First-principles data

Q: What does DFT (r2SCAN) give for the (010) surface of MnFe2Co8Ni (Cmm2) (15.7 Å film)?
A: The magnetization M is 2.01 Bohr magnetons per atom.

Task: estimate the hybrid DFT (HSE06) result for Cd_Co in TiCoSi (P-62m) (1 out of 9).
Answer: N(E) within ~0.4 eV of E_F 0.315 states/eV per atom

Q: What does WC give for the (100) surface of LaOsGe3 (I4mm) (13.2 Å film)?
A: The E_vac − E_F is 3.99 eV.

Task: estimate the r2SCAN+rVV10 result for Zn substituting for Cu in AgCuF6 (R-3) (1 in 4).
Answer: energy of substitution -1.01 eV

Task: estimate the SOGGA result for the (001) BiGaSe3 surface (P21/m) (thickness t = 20.0 Å) (remark: doubtful: it includes the strain energy of another functional's geometry).
Answer: surface energy 0.40 J m-2

Q: What does revM06 give for a neutral As-on-Be antisite in SrBeAsH (P4/nmm) (32-atom cell)?
A: The theoretical gap between the highest occupied and lowest unoccupied levels is 0.000 eV.

Task: estimate the rVV10 result for S_Mo (q = 0) in W3MoS2Te6 (Pmm2) (48-atom cell, μ_i = μ_i(pure element)).
Answer: energy of formation 3.51 eV

Q: What does r2SCAN+D3(BJ) give for P_S (site 4 of 6) in ZrSn3S6Se2 (P3m1) (1 out of 18)?
A: The net μ_spin per cell is 1 μB and the largest single-site spin moment (m_max) is 0.451 μB.

Q: What does SevenNet-0 (machine-learned potential) give for V_F (q = 0) in a sheet of YFBr2 (36-atom cell, μ_i = μ_i(pure element))?
A: The energy of formation is 5.58 eV.

Q: What does DFT (r2SCAN) give for a neutral Fe-on-Ir antisite in Hf2FeIr (P4/mmm) (32-atom cell)?
A: The average outward breathing displacement of the defect's nearest neighbours is -0.038 Å and the largest atomic shift in the host crystal is 0.038 Å.

Q: What does DFT (PBEsol) give for Sc3AgAl3Ge2 (P-62m)?
A: The enthalpy of formation is -0.62 eV atom⁻¹.

Task: estimate the HISS result for Sc3Zn4Si2 (P-62m).
Answer: theoretical E_gap 0.00 eV

Q: What does DFT (PBEsol) give for Fe substituting for V in Li3VOF5 (P1) (1 in 4)?
A: The energy of substitution is 4.20 eV.

Q: What does hybrid DFT (HSE06) give for the (101) Ag7Cu3 surface (P4/mmm) (thickness t = 8.5 Å) (remark: doubtful)?
A: The E_vac − E_F is 4.10 eV.

Q: What does PBEsol+DMFT give for RhIn4 (P4/mmm)?
A: The largest screened d-shell local moment in the paramagnetic phase is 0.029 μB, the largest unscreened (instantaneous) d-shell local moment is 1.126 μB and the quasi-particle mass in units of the bare band mass is 1.031.

Task: estimate the optB88-vdW result for a (100) surface slab of MoRu2Ni (approximately 8 Å in thickness, {11-20}-oriented in the parent hexagonal frame, platinum in place of the outermost nickel).
Answer: E_vac − E_F 4.88 eV